[DFT-r2SCAN] SrIrSi (Cmce, no. 64): average net Bader charge per Sr atom = 1.45 e, average net Bader charge per Ir atom = -2.42 e, average net Bader charge per Si atom = 0.98 e